Simulation summary

| Crystal | Symmetry | System | measured | Theory | Remark | Result |
|---|---|---|---|---|---|---|
| indium monoantimonide-I(110) slab | - | film thickness 11.5 Å | ionisation energy = 4.77 eV (single crystal, (110) face, 300 K, p-type, 5e14 cm-3, photoelectric emission) | vdW-DF-C09 | - | E_vac − E_VBM 4.5 eV |
| TiGe2O6 | C2 | - | - | rigid-ion Morse (force field) | - | polycrystalline transverse sound velocity 2.519 km/s; Debye temperature derived from elastic moduli 306.6 K |
| orthorhombic Nb2WMoS8 | Pmm2 | - | - | GFN1-xTB (tight binding) | doubtful: it relaxed to a cell whose proportions differ from the given one's by over 8% | electronic density of states near the Fermi level (within about 0.4 eV) 0.510 states/eV per atom |
| hexagonal Sc2SeTe2 | P-6m2 | - | - | PET-OMat-S (machine-learned potential) | without LO-TO splitting | ω_max(Γ) 296 1/cm |
| rhombohedral ordered Hf0.6Zr0.4C | R-3m | - | - | vdW-DF-cx | doubtful: it includes the strain energy of another functional's geometry | formation enthalpy -1.1 eV per atom |
| MoN | P63/mmc | (10-10) surface, 9.8 Å film | - | r²SCAN+D3(BJ)-ATM | - | specific surface energy 2.4 J m-2 |
| tetragonal SiGe2C5 | I-42m | - | - | PBEsol | - | bulk modulus B 235 GPa |
| orthorhombic indium sesquitelluride (In2Te3) | Immm | neutral tellurium-site vacancy (VTe) (site 4 of 4), indium-rich, 30 atoms/cell | - | PBE | - | ΔE_f -0.7 eV |